Crystal & Symmetry & Functional & K$_{0}$ [GPa] \\
\hline
Ca2IrInN & P4/mmm & HSE & 79 \\
Lu$_{3}$TlC & No. 221 & PET-OMAD-S (machine-learned potential) & 87 \\
ZrIrRhIn & No. 119 & GGA-PBEsol & 202 \\
Ti2Ga & P63/mmc & GGA-PBEsol & 131 \\